Simulation summary

## SrAl$_{2}$SiO$_{3}$N$_{2}$ (P2$_{1}$2$_{1}$2$_{1}$)
r²SCAN results
shear modulus: 63 GPa
Young's modulus: 162 GPa

## ScCu2Zn (P63/mmc)
r²SCAN results
shear modulus: 41 GPa
Young's modulus: 109 GPa

## Na$_{2}$AgAs$_{2}$ (C2/m)
r²SCAN results
shear modulus: 21 GPa
Young's modulus: 54 GPa

## VCr$_{2}$B$_{4}$ (Immm)
r²SCAN results
shear modulus: 222 GPa
Young's modulus: 501 GPa